Simulation summary

tetragonal thallium indium ditelluride (No. 140), external pressure of 4.5 GPa / r2SCAN / lowest optical phonon at the zone centre (negative if imaginary) 33.82 cm⁻¹ / mean lattice thermal conductivity at 300 K 1.215 W/(m K) / lattice thermal conductivity across the c axis at 300 K 0.907 W/(m K) / lattice thermal conductivity along the c axis at 300 K 1.829 W/(m K) / mean lattice thermal conductivity at 300 K with a single isotope of each element 1.221 W/(m K) [observed: TlInTe2 (I4/mcm) at ambient pressure: thermal conductivity = 0.46 W/(m K) (303 K, lattice part); TlInTe2 (TlSe type, I4/mcm) at ambient pressure: thermal conductivity = 0.5 W/(m K)]
cubic TeN₂ (No. 227) / LDA / lowest optical phonon at the zone centre (negative if imaginary) -237.6 cm⁻¹
Rb3Al2GaBi3H3 (R3), +1% uniaxial strain along [1-100] / r2SCAN / lowest optical phonon at the zone centre (negative if imaginary) 46.93 cm⁻¹
Zn2OSe (P3m1), at 1 GPa / MACE-MPA-0 (machine-learned potential) / lowest optical phonon at the zone centre (negative if imaginary) 51.13 cm⁻¹